Relaxed structures from a DFT study of Pt on Hf's site in HfZrO4 (P-1)

They can include metastable forms and reference structures, such as a clean host or a free molecule. Learned potentials proposed many of the starting structures, and made any amorphous part.

A periodic cell (Hf11O48PtZr12), relaxed in r2SCAN with forces of up to 0.15 eV/Å left:
72
Lattice="-6.0065 5.1987 -5.2178 -6.0416 -5.2094 -5.2139 -3.3502 0.0228 10.493" pbc="T T T"
O -8.569 -0.855 -7.056
Zr -10.306 0.26 -6.72
Hf -7.394 -2.368 -6.324
Hf -7.351 2.807 -6.29
O -9.061 1.737 -5.996
O -10.936 -1.272 -5.313
O -6.252 1.248 -5.11
O -6.241 -3.856 -5.04
O -11.36 1.297 -5.01
O -8.128 -1.713 -4.454
O -8.081 3.471 -4.404
Hf -9.839 -2.814 -4.117
Hf -9.774 2.382 -4.096
Zr -6.896 -0.271 -3.677
Zr -12.048 -0.218 -3.662
O -8.616 0.867 -3.388
O -5.347 -1.534 -2.766
O -10.46 -1.357 -2.694
O -5.323 3.793 -2.711
O -5.818 1.299 -2.476
O -10.923 1.359 -2.436
O -6.016 -4.055 -2.253
O -7.611 -0.902 -1.774
O -2.493 -0.873 -1.785
O -7.684 4.259 -1.787
O -12.771 -0.87 -1.746
Zr -14.509 0.202 -1.453
Zr -9.342 0.214 -1.477
Zr -4.227 0.194 -1.505
Hf -6.467 -2.449 -1.061
Hf -6.451 2.812 -1.071
O -8.158 1.718 -0.752
O -3.043 1.735 -0.813
O -8.225 -3.453 -0.739
O -10.047 -1.257 -0.067
O -4.903 -1.281 -0.111
O -5.351 1.282 0.136
O -10.485 1.305 0.153
O -7.231 -1.728 0.84
O -7.204 3.482 0.828
O -12.373 -1.722 0.852
Hf -8.95 -2.787 1.148
Hf -8.921 2.404 1.13
Zr -11.225 -0.161 1.544
Zr -6.02 -0.226 1.531
Zr -0.862 -0.192 1.565
O -7.737 0.9 1.83
O -2.621 0.901 1.812
O -12.98 0.991 1.814
O -7.772 -4.302 1.863
O -9.61 -1.321 2.537
O -4.435 -1.345 2.512
O -9.534 3.873 2.552
O -10.087 -3.835 2.812
O -10.058 1.385 2.765
O -4.933 1.366 2.758
O -6.743 -0.882 3.459
Zr -3.334 0.247 3.725
Zr -8.458 0.257 3.719
Hf -5.504 -2.355 4.142
Hf -5.554 2.828 4.174
O -7.242 -3.479 4.443
O -7.283 1.764 4.455
O -9.076 -1.261 5.139
O -3.992 -1.253 5.143
O -9.127 3.954 5.168
O -4.486 1.309 5.393
Pt -7.967 -2.678 6.106
O -6.244 -1.719 6.069
Hf -8.041 2.387 6.361
Zr -5.117 -0.18 6.802
O -6.874 0.872 7.059

A periodic cell (Hf11O48PtZr12, charge +2), relaxed in r2SCAN with forces of up to 0.23 eV/Å left:
72
Lattice="-6.0065 5.1987 -5.2178 -6.0416 -5.2094 -5.2139 -3.3502 0.0228 10.493" pbc="T T T"
O -8.554 -0.874 -7.042
Zr -10.261 0.202 -6.722
Hf -7.394 -2.385 -6.314
Hf -7.363 2.764 -6.313
O -9.073 1.705 -6.001
O -10.925 -1.296 -5.313
O -6.261 -3.901 -5.084
O -6.255 1.224 -5.119
O -11.419 1.261 -5.125
O -8.125 -1.718 -4.441
O -8.119 3.44 -4.414
Hf -9.835 -2.817 -4.102
Hf -9.827 2.369 -4.127
Zr -12.057 -0.235 -3.678
Zr -6.936 -0.229 -3.69
O -8.659 0.865 -3.401
O -10.471 -1.358 -2.69
O -5.319 -1.437 -2.732
O -5.336 3.833 -2.723
O -5.821 -3.817 -2.581
O -5.812 1.32 -2.478
O -10.971 1.352 -2.467
O -12.78 -0.88 -1.753
O -7.602 -0.86 -1.772
O -2.518 -0.914 -1.82
O -7.612 4.342 -1.775
Zr -14.521 0.151 -1.48
Zr -9.363 0.216 -1.486
Zr -4.222 0.217 -1.493
Hf -6.45 2.801 -1.061
Hf -6.483 -2.377 -1.032
O -8.178 -3.47 -0.758
O -8.187 1.749 -0.773
O -3.014 1.702 -0.782
O -10.028 -1.266 -0.064
O -4.905 -1.278 -0.097
O -10.506 1.288 0.142
O -5.356 1.284 0.144
O -7.226 -1.715 0.837
O -7.23 3.492 0.822
O -12.368 -1.718 0.853
Hf -8.934 -2.798 1.141
Hf -8.92 2.385 1.126
Zr -0.935 -0.271 1.524
Zr -11.162 -0.202 1.538
Zr -6.01 -0.216 1.552
O -2.623 0.883 1.828
O -7.751 -4.275 1.903
O -12.913 0.947 1.862
O -7.736 0.892 1.854
O -4.435 -1.363 2.529
O -9.555 3.858 2.537
O -9.592 -1.353 2.562
O -10.107 -3.872 2.8
O -10.056 1.356 2.76
O -4.928 1.351 2.774
O -6.76 -0.927 3.486
Zr -8.45 0.233 3.74
Zr -3.349 0.238 3.744
Hf -5.534 -2.401 4.145
Hf -5.557 2.822 4.183
O -7.277 1.743 4.469
O -7.307 -3.51 4.592
O -9.081 -1.336 5.213
O -4.108 -1.273 5.167
O -9.162 3.923 5.156
O -4.457 1.301 5.392
O -6.453 -1.771 6.107
Pt -8.077 -2.801 6.292
Hf -8.035 2.395 6.356
Zr -5.14 -0.166 6.81
O -6.859 0.899 7.08

A periodic cell (Hf11O48PtZr12, charge -2), relaxed in r2SCAN with forces of up to 0.18 eV/Å left:
72
Lattice="-6.0065 5.1987 -5.2178 -6.0416 -5.2094 -5.2139 -3.3502 0.0228 10.493" pbc="T T T"
O -8.51 -0.908 -7.017
Zr -10.195 0.215 -6.746
Hf -7.297 -2.416 -6.262
Hf -7.316 2.832 -6.276
O -8.963 1.67 -5.938
O -6.498 -4.057 -5.258
O -10.934 -1.249 -5.315
O -11.352 1.308 -5.074
O -6.239 1.344 -5.071
O -8.137 -1.741 -4.377
O -8.076 3.49 -4.389
Hf -9.836 -2.808 -4.119
Hf -9.796 2.4 -4.097
Zr -12.055 -0.204 -3.671
Zr -6.922 -0.221 -3.733
O -8.634 0.901 -3.376
Pt -4.404 -2.793 -3.344
O -10.46 -1.348 -2.706
O -5.312 3.862 -2.709
O -5.411 -1.191 -2.65
O -10.946 1.367 -2.461
O -5.815 1.4 -2.469
O -5.91 -3.849 -2.435
O -12.758 -0.873 -1.752
O -7.668 -0.866 -1.754
O -7.616 4.358 -1.761
O -2.47 -0.825 -1.74
Zr -9.368 0.241 -1.484
Zr -4.226 0.259 -1.487
Zr -14.508 0.28 -1.436
Hf -6.454 2.849 -1.073
Hf -6.47 -2.348 -1.039
O -8.192 -3.439 -0.798
O -8.182 1.774 -0.783
O -3.096 1.819 -0.824
O -10.018 -1.286 -0.094
O -4.873 -1.258 -0.073
O -5.383 1.287 0.146
O -10.481 1.264 0.158
O -7.19 3.454 0.847
O -12.29 -1.811 0.872
O -7.2 -1.747 0.86
Hf -8.945 -2.829 1.108
Hf -8.932 2.404 1.125
Zr -0.851 -0.157 1.475
Zr -11.124 -0.257 1.562
Zr -6.02 -0.207 1.569
O -12.908 0.659 1.734
O -7.808 -4.38 1.751
O -7.763 0.875 1.812
O -2.654 0.872 1.794
O -9.528 -1.358 2.516
O -4.438 -1.345 2.535
O -9.544 3.851 2.556
O -10.08 -3.816 2.705
O -4.941 1.372 2.748
O -10.066 1.366 2.784
O -6.72 -0.814 3.514
Zr -3.345 0.22 3.725
Zr -8.49 0.243 3.772
O -7.304 -3.452 4.243
Hf -5.664 -2.416 4.224
Hf -5.57 2.827 4.162
O -7.287 1.767 4.455
O -9.29 -1.11 5.086
O -4.008 -1.264 5.162
O -9.063 3.929 5.18
O -4.468 1.274 5.337
O -6.235 -1.828 6.199
Hf -8.024 2.421 6.381
Zr -5.118 -0.208 6.792
O -6.875 0.859 7.055

A periodic cell (Hf11O48PtZr12, charge -4), relaxed in r2SCAN with forces of up to 0.32 eV/Å left:
72
Lattice="-6.0065 5.1987 -5.2178 -6.0416 -5.2094 -5.2139 -3.3502 0.0228 10.493" pbc="T T T"
O -8.535 -0.897 -6.952
Zr -10.268 0.25 -6.626
Hf -7.329 -2.401 -6.281
Hf -7.336 2.829 -6.243
O -9.028 1.742 -5.891
O -6.636 -4.089 -5.296
O -10.941 -1.269 -5.269
O -6.244 1.302 -5.053
O -11.355 1.308 -4.987
O -8.129 -1.766 -4.349
O -8.055 3.487 -4.333
Hf -9.828 -2.825 -4.116
Hf -9.762 2.397 -4.035
Zr -6.854 -0.293 -3.671
Zr -12.075 -0.217 -3.656
O -8.61 0.864 -3.364
O -10.465 -1.354 -2.687
O -5.265 3.863 -2.693
O -5.41 -1.254 -2.549
O -5.825 1.395 -2.477
O -10.93 1.352 -2.41
O -5.942 -3.972 -2.289
O -12.783 -0.872 -1.781
O -2.487 -0.858 -1.758
O -7.696 -0.915 -1.733
O -7.613 4.324 -1.741
Zr -9.354 0.223 -1.458
Zr -4.247 0.189 -1.512
Hf -6.426 -2.384 -1.068
Hf -6.439 2.83 -1.071
O -8.222 -3.394 -0.8
O -8.128 1.745 -0.788
O -3.134 1.816 -0.824
O -10.041 -1.292 -0.086
O -4.853 -1.283 -0.026
O -5.382 1.257 0.137
O -10.356 1.276 0.197
Pt -13.331 1.465 0.397
O -12.324 -1.765 0.889
O -7.187 -1.764 0.887
O -7.137 3.39 0.866
Hf -8.939 -2.804 1.133
Hf -8.905 2.406 1.134
Zr -0.799 -0.116 1.518
O -7.899 -4.51 1.602
Zr -11.204 -0.183 1.6
Zr -6.016 -0.205 1.562
O -7.764 0.862 1.814
O -2.638 0.866 1.812
O -12.779 0.925 2.166
O -9.572 -1.298 2.505
O -4.431 -1.337 2.548
O -9.569 3.846 2.562
O -10.116 -3.769 2.68
O -4.928 1.385 2.741
O -10.043 1.39 2.83
O -6.664 -0.701 3.507
Zr -8.554 -4.949 3.714
O -7.552 -3.141 3.704
Zr -3.311 0.243 3.747
Zr -8.497 0.233 3.785
Hf -5.644 -2.332 4.194
Hf -5.565 2.838 4.171
O -7.302 1.797 4.455
O -3.876 -1.256 5.128
O -9.278 -1.145 5.098
O -9.1 3.897 5.185
O -4.493 1.294 5.328
O -6.189 -1.621 6.01
Hf -8.038 2.423 6.383
Zr -5.126 -0.204 6.759
O -6.887 0.881 7.063

A periodic cell (Hf11O48PtZr12, charge -3, atomic moments summing to 0.9 μB), relaxed in r2SCAN with forces of up to 0.13 eV/Å left:
72
Lattice="-6.0065 5.1987 -5.2178 -6.0416 -5.2094 -5.2139 -3.3502 0.0228 10.493" pbc="T T T"
O -8.507 -0.895 -7.01
Zr -10.217 0.259 -6.788
Hf -7.299 -2.404 -6.266
Hf -7.318 2.833 -6.268
O -8.939 1.654 -5.908
O -6.492 -4.049 -5.262
O -10.944 -1.237 -5.316
O -11.347 1.323 -5.059
O -6.234 1.342 -5.068
O -8.138 -1.747 -4.376
O -8.073 3.48 -4.388
Hf -9.843 -2.805 -4.128
Hf -9.79 2.397 -4.093
Zr -12.046 -0.198 -3.673
Zr -6.926 -0.224 -3.719
O -8.621 0.902 -3.36
Pt -4.373 -2.748 -3.252
O -10.463 -1.354 -2.707
O -5.308 3.848 -2.71
O -5.452 -1.153 -2.589
O -10.932 1.354 -2.464
O -5.818 1.406 -2.47
O -6.1 -4.003 -2.342
O -7.708 -0.905 -1.762
O -7.667 4.287 -1.781
O -12.751 -0.862 -1.744
O -2.441 -0.803 -1.731
Zr -9.365 0.234 -1.477
Zr -4.219 0.245 -1.488
Hf -6.45 -2.387 -1.07
Hf -6.451 2.849 -1.076
O -8.22 -3.436 -0.794
O -8.162 1.741 -0.766
O -3.101 1.832 -0.834
O -10.026 -1.283 -0.088
O -4.856 -1.265 -0.063
O -5.379 1.281 0.138
O -10.482 1.276 0.161
O -7.193 -1.755 0.845
O -12.29 -1.821 0.875
O -7.173 3.441 0.859
Hf -8.94 -2.821 1.103
Hf -8.927 2.41 1.121
Zr -0.852 -0.149 1.483
Zr -11.137 -0.248 1.568
Zr -6.023 -0.212 1.556
O -7.81 -4.388 1.737
O -12.908 0.649 1.736
O -7.767 0.869 1.805
O -2.683 0.856 1.77
O -4.458 -1.351 2.537
O -9.522 -1.345 2.518
O -9.534 3.854 2.556
O -10.061 -3.793 2.707
O -4.953 1.373 2.744
O -10.063 1.374 2.783
O -6.729 -0.805 3.49
Zr -3.338 0.221 3.717
Zr -8.499 -4.909 3.783
Zr -8.493 0.243 3.769
O -7.293 -3.437 4.212
Hf -5.652 -2.389 4.214
Hf -5.57 2.827 4.161
O -7.29 1.773 4.447
O -3.917 -1.254 5.144
O -9.287 -1.108 5.094
O -9.055 3.932 5.18
O -4.479 1.28 5.337
O -6.168 -1.733 6.089
Hf -8.024 2.418 6.386
Zr -5.099 -0.204 6.777
O -6.876 0.856 7.057

A periodic cell (Hf11O48PtZr12, charge -1, atomic moments summing to 0.9 μB), relaxed in r2SCAN with forces of up to 0.11 eV/Å left:
72
Lattice="-6.0065 5.1987 -5.2178 -6.0416 -5.2094 -5.2139 -3.3502 0.0228 10.493" pbc="T T T"
O -8.555 -0.911 -7.024
Zr -10.265 0.247 -6.736
Hf -7.382 -2.378 -6.303
Hf -7.34 2.825 -6.277
O -9.044 1.739 -5.991
O -10.942 -1.28 -5.315
O -6.271 -3.859 -5.063
O -6.255 1.333 -5.082
O -11.352 1.3 -5.012
O -8.157 -1.732 -4.414
O -8.086 3.497 -4.404
Hf -9.848 -2.824 -4.12
Hf -9.776 2.389 -4.101
Zr -6.911 -0.258 -3.7
Zr -12.046 -0.214 -3.67
O -8.624 0.878 -3.387
O -5.363 -1.475 -2.758
O -10.469 -1.357 -2.703
O -5.327 3.791 -2.71
O -5.818 1.305 -2.47
O -10.923 1.359 -2.434
O -5.995 -4.049 -2.261
O -12.77 -0.871 -1.752
O -7.627 -0.902 -1.778
O -2.493 -0.868 -1.788
O -7.678 4.261 -1.792
Zr -9.346 0.212 -1.474
Zr -4.239 0.19 -1.509
Zr -14.499 0.229 -1.438
Hf -6.458 -2.44 -1.079
Hf -6.452 2.812 -1.072
O -8.215 -3.458 -0.754
O -8.16 1.721 -0.76
O -3.059 1.719 -0.802
O -10.035 -1.276 -0.094
O -4.899 -1.283 -0.108
O -5.372 1.27 0.138
O -10.475 1.294 0.16
O -7.224 -1.734 0.833
O -7.204 3.481 0.83
O -12.345 -1.759 0.85
Hf -8.946 -2.792 1.132
Hf -8.922 2.402 1.126
Zr -6.034 -0.229 1.534
Zr -11.211 -0.192 1.566
Zr -0.844 -0.168 1.556
O -7.747 0.892 1.817
O -2.625 0.893 1.817
O -7.771 -4.305 1.853
O -12.912 0.819 1.877
O -9.586 -1.342 2.512
O -4.444 -1.345 2.516
O -9.528 3.872 2.558
O -10.076 -3.836 2.803
O -10.06 1.389 2.777
O -4.937 1.359 2.759
O -6.757 -0.88 3.467
Zr -3.326 0.241 3.725
Zr -8.487 0.269 3.73
Hf -5.515 -2.354 4.16
Hf -5.559 2.828 4.17
O -7.218 -3.493 4.44
O -7.286 1.763 4.45
O -3.966 -1.256 5.14
O -9.276 -1.111 5.064
O -9.108 3.981 5.176
O -4.478 1.296 5.382
Pt -7.962 -2.655 6.112
O -6.206 -1.716 6.079
Hf -8.032 2.395 6.369
Zr -5.106 -0.184 6.802
O -6.872 0.868 7.058

A periodic cell (Hf11O48PtZr12, charge +1, atomic moments summing to 0.9 μB), relaxed in r2SCAN with forces of up to 0.19 eV/Å left:
72
Lattice="-6.0065 5.1987 -5.2178 -6.0416 -5.2094 -5.2139 -3.3502 0.0228 10.493" pbc="T T T"
O -8.586 -0.867 -7.08
Zr -10.335 0.227 -6.68
Hf -7.416 -2.367 -6.324
Hf -7.361 2.796 -6.291
O -9.07 1.71 -6.011
O -10.947 -1.289 -5.303
O -6.252 1.233 -5.112
O -6.218 -3.85 -5.018
O -11.367 1.282 -5.004
O -8.139 -1.709 -4.467
O -8.1 3.469 -4.419
Hf -9.843 -2.827 -4.105
Hf -9.782 2.373 -4.102
Zr -6.905 -0.276 -3.674
Zr -12.056 -0.234 -3.656
O -8.618 0.864 -3.388
O -5.353 -1.566 -2.781
O -10.463 -1.371 -2.686
O -5.329 3.787 -2.704
O -5.818 1.284 -2.475
O -10.924 1.344 -2.439
O -6.017 -4.078 -2.242
O -12.78 -0.887 -1.751
O -7.612 -0.915 -1.778
O -2.517 -0.909 -1.819
O -7.702 4.236 -1.792
Zr -14.51 0.179 -1.453
Zr -9.341 0.203 -1.483
Zr -4.231 0.19 -1.5
Hf -6.471 -2.464 -1.061
Hf -6.465 2.792 -1.067
O -3.031 1.704 -0.795
O -8.227 -3.469 -0.729
O -8.173 1.706 -0.744
O -10.045 -1.257 -0.056
O -4.91 -1.291 -0.119
O -5.353 1.277 0.141
O -10.513 1.309 0.162
O -12.396 -1.686 0.84
O -7.231 -1.737 0.844
O -7.221 3.478 0.822
Hf -8.929 2.398 1.133
Hf -8.936 -2.799 1.152
Zr -11.178 -0.198 1.536
Zr -6.023 -0.23 1.528
Zr -0.88 -0.208 1.579
O -7.745 0.896 1.838
O -2.619 0.902 1.83
O -13.026 1.035 1.804
O -7.776 -4.313 1.872
O -4.442 -1.356 2.508
O -9.616 -1.332 2.541
O -9.546 3.865 2.554
O -10.093 -3.849 2.824
O -10.078 1.373 2.76
O -4.937 1.352 2.765
O -6.752 -0.894 3.462
Zr -3.342 0.239 3.734
Zr -8.456 0.255 3.721
Hf -5.497 -2.37 4.117
Hf -5.555 2.821 4.176
O -7.239 -3.493 4.442
O -7.28 1.753 4.465
O -9.065 -1.292 5.147
O -4.034 -1.256 5.159
O -9.143 3.95 5.172
O -4.489 1.318 5.403
O -6.333 -1.67 6.03
Pt -7.958 -2.696 6.108
Hf -8.049 2.385 6.362
Zr -5.106 -0.151 6.819
O -6.858 0.897 7.075

A periodic cell (Hf11O48PtZr12, charge -1, atomic moments summing to 0.9 μB), relaxed in r2SCAN with forces of up to 0.21 eV/Å left:
72
Lattice="-6.0065 5.1987 -5.2178 -6.0416 -5.2094 -5.2139 -3.3502 0.0228 10.493" pbc="T T T"
O -8.58 -0.837 -7.069
Zr -10.328 0.284 -6.776
Hf -7.406 -2.363 -6.345
Hf -7.374 2.827 -6.322
O -9.095 1.767 -6.044
O -10.966 -1.248 -5.357
O -6.296 -3.877 -5.124
O -11.388 1.312 -5.061
O -6.285 1.267 -5.137
O -8.144 -1.711 -4.464
O -8.095 3.484 -4.425
Hf -9.855 -2.8 -4.161
Hf -9.803 2.399 -4.128
Zr -6.913 -0.259 -3.682
Zr -12.081 -0.209 -3.716
O -8.634 0.889 -3.423
O -5.346 3.842 -2.751
O -10.494 -1.35 -2.739
O -5.422 -1.309 -2.613
O -10.944 1.368 -2.504
O -5.856 1.373 -2.512
O -6.035 -3.984 -2.311
O -12.8 -0.877 -1.802
O -7.723 -0.908 -1.797
O -2.52 -0.845 -1.803
O -7.694 4.302 -1.805
Zr -14.538 0.217 -1.524
Zr -9.394 0.229 -1.52
Zr -4.289 0.197 -1.537
Hf -6.491 -2.393 -1.079
Hf -6.485 2.833 -1.107
O -3.078 1.776 -0.852
O -8.27 -3.413 -0.801
O -8.201 1.744 -0.798
O -10.085 -1.251 -0.1
O -4.914 -1.262 -0.073
O -10.531 1.309 0.11
O -5.388 1.293 0.102
O -12.389 -1.736 0.825
O -7.254 -1.734 0.835
O -7.218 3.453 0.803
Hf -8.988 -2.791 1.101
Hf -8.96 2.411 1.089
Zr -11.245 -0.167 1.521
Zr -6.048 -0.205 1.522
Zr -0.881 -0.163 1.521
O -7.861 -4.385 1.71
O -12.999 0.918 1.747
O -7.787 0.894 1.788
O -2.659 0.899 1.77
O -9.621 -1.321 2.51
O -4.46 -1.344 2.505
O -9.578 3.869 2.517
O -10.122 -3.818 2.749
O -10.096 1.393 2.734
O -4.963 1.376 2.719
O -6.749 -0.815 3.456
Zr -8.502 0.26 3.704
Zr -3.365 0.258 3.704
O -7.25 -3.472 4.103
Hf -5.561 -2.355 4.101
Hf -5.59 2.835 4.133
O -7.327 1.787 4.416
O -9.123 -1.239 5.124
O -4.007 -1.239 5.12
O -9.143 3.965 5.132
O -4.532 1.309 5.345
Pt -7.992 -2.744 6.024
O -6.269 -1.746 6.045
Hf -8.074 2.411 6.33
Zr -5.169 -0.19 6.758
O -6.924 0.872 7.014

A periodic cell (Hf11O48PtZr12, charge -4), relaxed in r2SCAN with forces of up to 0.17 eV/Å left:
72
Lattice="-6.0065 5.1987 -5.2178 -6.0416 -5.2094 -5.2139 -3.3502 0.0228 10.493" pbc="T T T"
O -8.573 -0.95 -7.06
Zr -10.242 0.313 -6.781
Hf -7.317 -2.374 -6.322
Hf -7.314 2.813 -6.276
O -8.986 1.692 -5.874
O -6.431 -3.992 -5.279
O -10.904 -1.242 -5.316
O -6.211 1.303 -5.054
O -11.311 1.318 -5
O -8.114 -1.743 -4.401
O -8.044 3.494 -4.378
Hf -9.793 -2.827 -4.134
Hf -9.739 2.379 -4.046
Zr -6.827 -0.295 -3.675
Zr -12.016 -0.212 -3.693
O -8.552 0.883 -3.351
O -10.433 -1.371 -2.707
O -5.286 3.806 -2.678
O -5.399 -1.284 -2.544
O -10.885 1.32 -2.458
O -5.804 1.365 -2.467
O -6.069 -3.993 -2.151
O -7.699 -0.929 -1.758
O -2.491 -0.903 -1.803
O -7.629 4.28 -1.757
O -12.705 -0.82 -1.745
Zr -9.342 0.227 -1.477
Zr -4.231 0.173 -1.522
Zr -14.475 0.258 -1.504
Hf -6.416 2.818 -1.061
Hf -6.447 -2.369 -1.026
O -8.252 -3.393 -0.777
O -8.134 1.73 -0.77
O -3.041 1.748 -0.812
O -10.008 -1.283 -0.082
O -4.835 -1.27 -0.019
O -10.471 1.289 0.15
O -5.339 1.272 0.125
O -7.178 -1.767 0.897
O -12.319 -1.732 0.856
O -7.106 3.371 0.88
Hf -8.908 -2.845 1.148
Hf -8.902 2.406 1.116
Zr -0.788 -0.16 1.549
O -7.858 -4.538 1.59
Zr -11.125 -0.218 1.583
Zr -5.989 -0.199 1.556
O -7.746 0.845 1.776
O -2.607 0.878 1.814
O -12.44 1.191 2.171
O -9.548 -1.314 2.507
O -9.542 3.851 2.55
O -4.433 -1.365 2.564
O -10.076 -3.8 2.696
O -4.906 1.374 2.736
O -9.953 1.382 2.816
O -6.644 -0.684 3.488
O -7.409 -3.194 3.681
Zr -8.446 0.244 3.779
Zr -3.311 0.228 3.753
Hf -5.697 -2.374 4.154
Hf -5.525 2.836 4.165
O -7.271 1.813 4.437
O -9.269 -1.13 5.07
O -9.098 3.88 5.142
O -3.844 -1.249 5.157
O -4.501 1.286 5.342
O -6.218 -1.675 5.943
Pt -7.971 -3.936 6.184
Hf -8.021 2.42 6.368
Zr -5.138 -0.264 6.729
O -6.872 0.877 7.046

A periodic cell (Hf23O96PtZr24), relaxed in r2SCAN:
144
Lattice="4.2063 -10.4216 -5.2528 -4.2767 -10.3946 5.2606 -6.9153 -0.0147 -10.4522" pbc="T T T"
Zr -3.583 -10.627 -14.139
O -2.682 -9.272 -12.76
O -4.394 -11.374 -12.272
O -4.287 -6.11 -12.261
Zr -0.968 -10.154 -11.999
Hf -3.158 -12.813 -11.558
Hf -3.145 -7.672 -11.562
O -4.865 -13.912 -11.252
O -4.902 -8.689 -11.252
O -6.672 -16.9 -10.581
O -6.731 -11.72 -10.565
O -1.606 -11.688 -10.586
O -6.706 -6.5 -10.566
O -6.699 -1.278 -10.565
O -2.031 -9.124 -10.292
O -3.898 -6.969 -9.651
Pt -5.561 -18.324 -9.618
O -3.916 -12.172 -9.649
Hf -5.634 -13.254 -9.368
Hf -5.614 -8.044 -9.372
Hf -0.471 -8.03 -9.373
Hf -5.602 -2.831 -9.37
Zr -2.703 -5.449 -8.963
Zr -7.849 -15.889 -8.909
Zr -2.708 -15.818 -8.924
Zr -7.854 -10.654 -8.93
Zr -2.714 -10.648 -8.942
Zr -7.822 -5.438 -8.935
O -4.469 -14.774 -8.661
O -4.449 -9.557 -8.658
O 0.696 -9.538 -8.666
O -4.425 -4.335 -8.669
O -6.299 -17.143 -7.991
O -1.129 -11.778 -7.967
O -6.228 -6.569 -7.954
O -1.116 -6.566 -7.976
O -6.236 -1.399 -7.951
O -6.274 -11.795 -7.949
O -6.762 -14.305 -7.715
O -1.637 -14.263 -7.733
O -6.748 -9.066 -7.718
O -1.61 -9.064 -7.712
O -6.736 -3.873 -7.715
O 1.692 -11.307 -7.056
O -3.437 -16.486 -7.016
O -8.578 -11.302 -7.012
O -3.435 -11.296 -7.02
O -8.546 -6.109 -7.019
O -3.412 -6.08 -7.028
Zr -0.034 -10.201 -6.754
Zr -5.177 -15.423 -6.738
Zr -5.16 -10.201 -6.737
Zr -5.132 -4.969 -6.745
Hf -2.287 -18.009 -6.313
Hf -7.398 -12.816 -6.303
Hf -2.275 -12.811 -6.31
Hf -7.305 -7.574 -6.333
Hf -2.251 -7.599 -6.318
O -4.002 -19.076 -6.011
O -9.121 -13.879 -6.015
O -4.001 -13.889 -6.033
O -9.047 -8.706 -6.031
O -3.97 -8.674 -6.03
O 1.175 -8.691 -6.046
O -3.955 -3.446 -6.047
O -0.68 -6.487 -5.355
O -5.856 -16.896 -5.342
O -0.709 -16.897 -5.344
O -5.85 -11.681 -5.332
O -0.705 -11.696 -5.349
O -5.79 -6.47 -5.335
O -6.316 -14.336 -5.1
O -1.176 -14.337 -5.12
O -6.284 -9.118 -5.108
O -1.152 -9.134 -5.112
O -6.262 -3.917 -5.099
O -1.153 -3.926 -5.129
O 2.133 -6.945 -4.464
O -3.032 -17.346 -4.415
O -8.172 -12.134 -4.418
O -3.034 -12.149 -4.422
O 2.11 -12.145 -4.445
O -8.044 -6.939 -4.407
O -2.999 -6.946 -4.418
O -2.996 -1.717 -4.449
Hf 0.401 -13.215 -4.154
Hf -4.758 -13.217 -4.129
Hf -4.717 -8.018 -4.123
Hf 0.411 -8.03 -4.147
Hf -4.7 -2.802 -4.139
Zr -1.843 -15.831 -3.709
Zr -7.017 -10.587 -3.71
Zr -1.831 -10.636 -3.708
Zr -1.805 -5.425 -3.714
O 1.574 -14.738 -3.452
O -3.576 -14.728 -3.423
O -3.555 -9.53 -3.423
O 1.569 -9.537 -3.436
O -8.767 -9.43 -3.437
O -3.537 -4.321 -3.432
O -0.262 -16.977 -2.731
O -0.258 -11.769 -2.736
O -5.399 -11.741 -2.73
O -5.339 -6.553 -2.712
O -0.217 -6.568 -2.739
O -0.761 -19.476 -2.468
O -0.735 -14.256 -2.504
O -5.883 -14.237 -2.482
O -0.738 -9.058 -2.497
O -5.866 -9.041 -2.482
O -0.703 -3.854 -2.503
O -2.565 -16.482 -1.787
O -7.716 -11.253 -1.821
O -2.557 -11.29 -1.789
O -2.522 -6.075 -1.791
Zr -4.304 -15.379 -1.507
Zr 0.863 -15.374 -1.547
Zr -4.285 -10.182 -1.508
Zr 0.846 -10.202 -1.526
Zr -4.253 -4.981 -1.503
Zr 0.887 -4.992 -1.533
Hf -1.406 -18 -1.084
Hf -6.523 -12.757 -1.09
Hf -1.383 -12.804 -1.084
Hf -1.362 -7.598 -1.085
Hf -1.348 -2.388 -1.077
O -3.1 -13.875 -0.791
O -3.084 -8.666 -0.792
O -3.062 -3.461 -0.799
O -4.945 -11.68 -0.101
O -0.289 -14.361 0.111
O -5.399 -9.12 0.148
O -0.289 -9.139 0.123
O -0.247 -3.924 0.11
O -0.273 -19.474 0.18
O -2.139 -12.148 0.816
O -2.111 -6.94 0.815
Hf -3.851 -13.232 1.105
Hf -3.827 -8.014 1.111
Zr -6.068 -10.62 1.547
O -2.67 -14.741 1.813
O -2.662 -9.527 1.83
O -4.479 -11.758 2.524
Zr -3.397 -10.209 3.739
